Computed values

NiCl2* dissociation to NiCl* + Cl* on the (100) face of Ni-terminated δ-Ni2Si, axes chosen so that b < a < c, carrying 13.4 Si per nm², 1.05 nm² of surface per periodic cell by r²SCAN+rVV10//rev-vdW-DF2 (remark: the same calculation in rev-vdW-DF2 missed its lab check on clean surfaces' barriers; the saddle is mainly another motion than the bond's breaking) -> energy of the transition state relative to the gas-phase reactant -3.22 eV, energy of the transition state less that on the clean surface, both relative to the gas 0.25 eV
Al(C2H5)(hfac) adsorbed on Al/Cu-terminated η2-CuAl(001) (axes b < c < a), hfac: hexafluoroacetylacetonate by optB88-vdW//rev-vdW-DF2 (remark: the same calculation in rev-vdW-DF2 missed its lab check) -> formation energy (against Al(s), CH4(g), H2O(g), HF(g) and H2(g)) 5.79 eV
rock salt GaN with Mg on 16.7% of the cation sites and Ta on 8.33% of the cation sites, stress-free, one quasi-random Ga36Mg8Ta4N48 cell by PBEsol (remark: not checked against measurements) -> lattice constant a 4.268 Å
gaseous MgH(NH2), name: amidohydridomagnesium by binary-encounter-Bethe (BEB) theory on G0W0 levels//ωB97X-D3(BJ) (remark: not checked against measurements) -> total electron-impact ionization cross section at 70 eV 6.51 Å², total electron-impact ionization cross section at 100 eV 6.08 Å², total electron-impact ionization cross section at 200 eV 4.57 Å², total electron-impact ionization cross section at 500 eV 2.58 Å², total electron-impact ionization cross section at 1000 eV 1.54 Å²
gaseous ZnH(NMe2), name: (dimethylamido)hydridozinc by binary-encounter-Bethe (BEB) theory on G0W0 levels//ωB97X-D3(BJ) (remark: not checked against measurements) -> electron energy at the peak of the ionization cross section 80 eV
diamond-cubic Ge [Fd-3m], Al on Ge's site next to S on Ge's site, at the measured lattice, charge 0, spin 1/2, about C3v symmetry, nucleus: Ge with 4 Ge at 2.45 Å, 6.1 Å from the atom with the most spin, mean of 6 alike by HSE06 (remark: the cell is far too small for this state; sensitive to the k-mesh; the isotropic part lacks core polarization) -> principal ⁷³Ge hyperfine value (smallest in size) -16.1 MHz, principal ⁷³Ge hyperfine value (middle in size) -16.4 MHz, principal ⁷³Ge hyperfine value (largest in size) -17.5 MHz
amorphous In-Ga-O with In:Ga = 1:1, O atom (bonded to 1 In and 2 Ga; to 2 In and 2 Ga without the defect; 2.55 Å from the defect) at an O vacancy with one H 3.3 Å away (charge -1; as H on metal; the missing O was bonded to 1 In and 2 Ga; the metals nearest to the vacant site are In at 1.5 Å, Ga at 1.7 Å, Ga at 2.7 Å, Ga at 3.5 Å and In at 3.7 Å) by r²SCAN (remark: such values missed their lab check; a learned potential made the glass; metals trap two of the electrons, and in HSE06 such forms are almost never as stable as charge +1; the sign means little, as η is near 1) -> quadrupole coupling C_Q of ¹⁷O -4.13 MHz, field-gradient asymmetry η 0.98
gallium monoarsenide, Te_{As}–Ga_{As} pair, ground-state structure at each charge state q by HSE06 (remark: the spin is unsure) -> change in formation energy at a hydrostatic volume change of -1.5% (charge +1, Fermi level at the valence band top) 146 meV, change in formation energy at a hydrostatic volume change of +1.5% (charge +1, Fermi level at the valence band top) -148 meV, change in formation energy at +2% biaxial strain in the (001) plane in the most favourable orientation (charge +1, Fermi level at the valence band top) -146 meV, change in formation energy at -1% strain under uniaxial stress along [110] in the most favourable orientation (charge +1, Fermi level at the valence band top) 44 meV, change in formation energy at +1% strain under uniaxial stress along [110] in the most favourable orientation (charge +1, Fermi level at the valence band top) -47 meV
an intermediate of the gas-phase ligand exchange BBr3 + Al(N(CH3)2)3 → BBr2N(CH3)2 + Al(N(CH3)2)2Br, singlet, with both the old and the new bonds by ωB97M-V//ωB97X-D3(BJ) (remark: not checked against measurements) -> enthalpy at 298 K relative to the separated reactants -183.7 kJ/mol
Ge diffusion along the coincidence interface of Cu(111) with Ta-terminated WC-type TaN(0001), domain-matched at 4:3 surface unit cells, 30° twist, TaN carrying strains of -0.6% and -0.6% by RPBE (remark: the same calculation in r2SCAN missed its lab check; an idealized interface) -> migration barrier of the pair of substitutional Ge and a vacancy on Cu sites (along [-101]) 0.50 eV, migration barrier of the pair of substitutional Ge and a vacancy on Cu sites (along [1-21]) 0.50 eV
zirconium(IV) silicate [I41/amd], F_{O}–Al_{Si} pair, charge 0, atom: F with 1 Al at 1.76 Å and 2 Zr at 2.21 to 2.44 Å, part of the defect by r²SCAN ΔSCF (remark: such values missed their lab check, which had only other elements) -> core-level F 1s binding-energy shift (relative to F on O's site at charge +1) -1.13 eV, initial-state part of the F 1s shift (relative to F on O's site at charge +1) -1.12 eV, final-state (screening) part of the F 1s shift (relative to F on O's site at charge +1) -0.01 eV
reaction Sc(Me-amd)Cp2* → ScCp2* + Me-amd* on Al/Sc-terminated Al3Sc(111) precovered with 2.0 (Cp) per nm², 2.03 nm² cell, Me-amd: N,N'-dimethylacetamidinate by RPBE//rev-vdW-DF2 (remark: the barrier may be too high, as the path starts above the reactants' lowest state; the layer rearranges into a higher form than its reference, and a lower one may exist; DFT didn't follow the whole path; the clean surface's value is doubtful; it binds differently on the clean surface) -> energy of the transition state less that on the clean surface, both relative to the gas 2.58 eV